First-principles data

Compound	Symmetry	Method	Remark	Formation enthalpy [eV per atom]
AlB3NP3	Pm	HSE	doubtful: it includes the strain energy of another functional's geometry	-0.17